Calculated properties

With r2SCAN+rVV10//rev-vdW-DF2, we obtain for N2O* → NO* + N* on ethylbenzene-precovered Ru(0001) (1.3 molecules/nm²) (1.59 nm² cell, PhEt: ethylbenzene) (remark: not checked against measurements) a surface reaction energy ΔE, each adsorbate in its own cell of -2.23 eV.

With rev-vdW-DF2//r2SCAN+rVV10, we obtain for the reaction O-[C3H9Si]* + Ru(EtCp)2 → O-Ru(EtCp)* + [C3H9Si]EtCp (Ru(EtCp)2 = bis(ethylcyclopentadienyl)ruthenium) at a full inhibitor layer of (dimethylamino)trimethylsilane (bound by SiMe3(NMe2) + H* → SiC3H9* + C2H7N; 2.5 per nm²), less one molecule per cell, on hydroxylated α-cristobalite SiO2(101) (4.9 single silanols/nm²) (simulation cell cross-section 1.63 nm²) (remark: not checked against measurements) an E(adsorbed products) − E(separated reactants) of 2.51 eV.

Calculations on AlF* + H* → Al* + HF* on the Mo(321) surface with rev-vdW-DF2 (remark: this method puts whole depositions too far uphill) yield a surface reaction energy ΔE, each adsorbate in its own cell of 1.93 eV.